Calculated properties

[r2SCAN on HSE06 geometries] o-HfO2 [Pca2_1], N–Mg defect pair (N_O–Mg_Hf), charge +2, spin 1/2, on the O site with 3 Hf at a mean 2.10 Å, about C1 symmetry, nucleus: O with 4 Hf at 2.10 to 2.34 Å, 3.63 Å from the atom with the most spin (remark: the electron may be partly the host's own): ¹⁷O NQCC = 1.00 MHz, spin density integrated over the atom's Voronoi cell = 0.009 electrons